DFT results

When Ba$_2$NaSb (Fm-3m, no. 225) is calculated with r2SCAN+rVV10, the net magnetic moment is 0.00 μB per atom.
We ran r2SCAN on B$_3$CuLi$_2$Ni$_3$ (C222, no. 21) and found that its net magnetic moment is 0.00 μB per atom.
We ran r2SCAN+rVV10 on CoF$_3$ (Imma, no. 74) and found that its net magnetic moment is 0.00 μB per atom.
When InO$_3$P (P-43m, no. 215) is calculated with PBE, the net magnetic moment is 0.00 μB per atom.
We ran r2SCAN+rVV10 on CsFeMgP$_2$ (P2$_1$/c, no. 14) and found that its net magnetic moment is 0.00 μB per atom.
We ran r2SCAN on AuITe$_2$ (Pmma, no. 51) and found that its net magnetic moment is 0.00 μB per atom.
We ran HSE06 on MgGeP2 (P-4m2) and found that its net magnetic moment is 0.00 μB per atom.
We ran r2SCAN on Ca$_4$O$_6$Pt (R-3c, no. 167) and found that its net magnetic moment is 0.00 μB per atom.
We ran PBE on Cs2CaO2 (Ibam) and found that its net magnetic moment is 0.00 μB per atom.
We ran rev-vdW-DF2 on Tb2O2BrCl (P4/nmm) (remark: 4f moments left out) and found that its net magnetic moment is 0.00 μB per atom.
When In$_3$Se$_4$Tl (P4/nbm, no. 125) is calculated with PBEsol, the net magnetic moment is 0.00 μB per atom.
We ran r2SCAN on BC$_2$Mn$_6$Si (Pmma, no. 51) and found that its net magnetic moment is 1.47 μB per atom.